{"compound": "Fe5Ge", "space_group": "P-3m1", "system": "(11-20) face, 6.0 Å thick", "method": "GGA-PBEsol", "surface energy γ [J/m²]": 2.44}
{"compound": "HfZr3", "space_group": "Pmm2", "system": "neutral hafnium antisite on the zirconium site (site 2 of 3), 32-atom host supercell, Zr-rich regime", "method": "r2SCAN+SOC", "remark": "doubtful: it includes the strain energy of another functional's geometry", "E_f [eV]": -0.01}
{"compound": "Hf2S3", "space_group": "R-3", "system": "(11-20) surface, 6.1 Å film", "method": "r²SCAN", "electron work function [eV]": 4.57}
{"compound": "Ta4Nb2Mo", "space_group": "Cmmm", "method": "rev-vdW-DF2", "remark": "doubtful: it includes the strain energy of another functional's geometry", "enthalpy of mixing ΔH_mix from the P6/mmm end members Ta4Nb3 and Ta4Mo3 [meV atom⁻¹]": -2.427}
{"compound": "Nb5In", "space_group": "P4/mmm", "method": "r2SCAN+SOC", "density of states N(E) averaged over approximately EF ± 0.2 eV [states/eV per atom]": 0.759}
{"compound": "Al5P3As2", "system": "(010) film, about 8 Å thick ({110} on the underlying cubic axes), with N for the outermost As", "method": "HSE", "computed Eg^dir [eV]": 2.213}
{"compound": "MgSc3Au2", "space_group": "P4/mmm", "method": "GGA-PBEsol", "density of states N(E) averaged over approximately EF ± 0.2 eV [states/eV per atom]": 0.966, "isotropic shear modulus μ (Hill approximation) [GPa]": 33.98, "VRH Young's modulus [GPa]": 88.76, "c11 [GPa]": 119.1, "c12 [GPa]": 72.96, "c13 [GPa]": 63.88}
{"compound": "AgAlS2", "space_group": "P3m1", "system": "C substituting for S (4-fold site), 1 in 18", "method": "GGA-PBEsol", "remark": "doubtful: the moment doesn't fit the electron count, so bands are partly filled on this k-mesh", "computed maximum gap around the Fermi energy [eV]": 1.510, "computed highest occupied to lowest unoccupied eigenvalue gap [eV]": 0.000, "experiment": "undoped AgAlS2 (chalcopyrite, I-42d): band gap = 3.13 eV"}
{"compound": "chalcopyrite cadmium silicon arsenide", "system": "beryllium substitutional on cadmium, sublattice concentration 1/8", "method": "r²SCAN", "energy of substitution [eV]": 0.33}
{"compound": "FeCoTe4", "space_group": "P2/m", "system": "atomically thin sheet, layer count 1", "method": "PBEsol+DMFT", "computed bandgap [eV]": 0.00}
{"compound": "GaAlB2P4", "space_group": "Cm", "system": "neutral vacancy on the boron sublattice (site 1 of 2), cell size N_atoms = 32", "method": "GGA-PBEsol", "remark": "doubtful", "total spin magnetic moment of the cell [μB]": 0.428, "maximum atom-resolved spin moment [μB]": 0.086}
{"compound": "Bi3InO6", "space_group": "R-3", "system": "zinc substitutional on indium (site 2 of 2), sublattice concentration 1/4", "method": "HSE", "computed maximum gap around the Fermi energy [eV]": 2.998, "computed highest occupied to lowest unoccupied eigenvalue gap [eV]": 0.000, "total spin magnetic moment of the cell [μB]": 1, "maximum atom-resolved spin moment [μB]": 0.093}
{"compound": "YSc2PtGa3Ge2", "space_group": "Amm2", "system": "(010) surface, 11.9 Å film", "method": "r²SCAN", "⟨dNN⟩ [Å]": 2.672, "distance between the top and bottom atomic planes of the slab [Å]": 10.48, "smallest interatomic separation [Å]": 2.548}
{"compound": "Cu2P", "space_group": "Fm-3m", "system": "(111) face, 9.4 Å thick", "method": "BLYP", "remark": "doubtful: it includes the strain energy of another functional's geometry", "surface energy γ [J/m²]": 0.46}
{"compound": "MnFe2CoNi2", "space_group": "P4mm", "system": "(110) face, 5.2 Å thick", "method": "GGA-PBEsol", "⟨dNN⟩ [Å]": 2.426, "distance between the top and bottom atomic planes of the slab [Å]": 4.090, "smallest interatomic separation [Å]": 2.376}
{"compound": "Bi2Sb2Se3Te3", "space_group": "C2/m", "method": "HSE06+D3(BJ)", "computed maximum gap around the Fermi energy [eV]": 0.547, "computed highest occupied to lowest unoccupied eigenvalue gap [eV]": 0.547}